{"compound": "a-Al₂O₃ with 7.2 F/nm²", "system": "reaction HfCl4 → HfCl3* + Cl*, 1.11 nm² surface unit cell", "method": "r²SCAN+rVV10", "remark": "an unconfirmed saddle; one patch of a glass that a learned potential made; the slab has a lower form", "Hf–F separation at the saddle point for the bond that forms [angstrom]": 2.26, "Cl–Al separation at the saddle point for the bond that forms [angstrom]": 2.27, "dTS(Hf–Cl) of the bond cleaved in the reaction [angstrom]": 3.19, "lower bound on the magnitude of the imaginary vibrational frequency at the transition state [cm^-1]": 56}